First-principles data

| compound | symmetry | case | method | remark | segregation energy (on the lowest site near the fault's middle, negative if bound, from the side of the polar fault on which the guest's energy is lower) [eV] |
|---|---|---|---|---|---|
| SiC | P6<sub>3</sub>mc | interstitial lithium atom at a (0001) triple Shockley fault (3SSF) with (5,3) stacking, 4H stacking, Zhdanov indices ordered towards the Si face, total charge +1 e | HSE06 on r2SCAN geometries (VASP) | not checked against measurements; uncertain by about 0.01 eV from the potential step across the fault | 0.063 |